DFT results

Calculations on boron replacing silicon (B_Si) in 4H-carborundum (4H polytype, charge 0, spin 1/2, on the hexagonal site of Si, about Cs symmetry, nucleus: C with 4 Si at 1.89 Å, 2.96 Å from the atom with the most spin, mean of 2 alike) with DFT-HSE06 yield an isotropic HFCC for ¹³C of 12.7 MHz, a dipolar part of the ¹³C hyperfine interaction, (A∥ − A_iso)/2 of 5.42 MHz, a net unpaired spin inside the atomic Voronoi polyhedron of 0.048 electrons, a site-projected net spin of s character (PAW sphere) of 0.003 electrons and a PAW-sphere p spin population of the atom of 0.029 electrons.

With DFT-HSE06, we obtain for a pair made of the vacancy and a substitutional oxygen atom (v_C–O_C) in cubic diamond (carbon) (charge -2, spin 1, about Cs symmetry, nucleus: C with 4 C at 1.53 to 1.55 Å, 2.43 Å from the atom with the most spin) an isotropic HFCC for ¹³C of 14.9 MHz, a dipolar part of the ¹³C hyperfine interaction, (A∥ − A_iso)/2 of 1.92 MHz, a net unpaired spin inside the atomic Voronoi polyhedron of 0.029 electrons, a site-projected net spin of s character (PAW sphere) of 0.004 electrons and a PAW-sphere p spin population of the atom of 0.018 electrons.